DFT results

crystal & case & method & remark & overall reaction energy per atom removed [eV] \\
\hline
fluorinated (-111) surface of monoclinic HfO2 with 18.3 F atoms per nm² & reaction Hf* + 4 F* + 3 Hdmae(g) → Hf vacancy + HfF(dmae)3(g) + 3 HF(g) (dmae = 2-dimethylaminoethoxide) at a top Hf atom (originally bonded to 6 F; already out on the surface, 6.3 Å from its lattice site), in a rebuilt form of the surface, 1.31 nm² cell & HSE06-D3(BJ)//r2SCAN+rVV10 & r2SCAN+rVV10 missed its lab check on which materials etch; the surface has many rebuilt forms, and lower ones may exist; the surface is metastable, as it has a lower form & 2.47 \\